First-principles data

crystal  space group  case  theory  remark  electron affinity [eV]  measured
SnSiO4  P21/c  (010) surface, 9.1 Å film  PBEsol+D3  -  5.8  -
SrCd₂Sb₂ (112̄0)  P3̄m1  t_film = 4.8 Å  DFT-PBE  -  3.2  -
MgCd₂S₃ (100)  Pmn2₁  t_film = 8.2 Å  WC  -  3.9  -
Al4Te2SeS  -  sheet  HSE06@PBE  doubtful  3.5  -
wurtzite CdSe (101̄0)  -  t_film = 3.8 Å  DFT-PBE  -  3.9  CdSe (hexagonal, P63mc): electron affinity = 4.95 eV
HfO₂ (001)  Pbca  t_film = 5.0 Å  DFT-PBEsol  -  4.2  HfO2 (phase not stated): electron affinity = 2.7 eV
In2GaSb3  P3m1  (11-20) surface, 9.0 Å film  PBE+D3(BJ)  -  3.9  -
diamond cubic Si  Fd-3m  (110) surface, 11.5 Å film, hydrogen-capped  revTPSS  -  3.8  -
MgSiN2  P3m1  (11-20) surface, 9.3 Å film  HSE06@PBE  -  2.7  -
InI (010)  Cmcm  t_film = 12.5 Å  PBE0@PBE  -  2.7  -
wurtzite AlN  P63mc  (10-10) surface, 13.5 Å film  DFT (LDA)  -  3.1  AlN (P63mc): electron affinity = 1.9 eV
MgCd2PAs  P3m1  (11-20) surface, 4.2 Å film  HSE06@PBE  -  3.7  -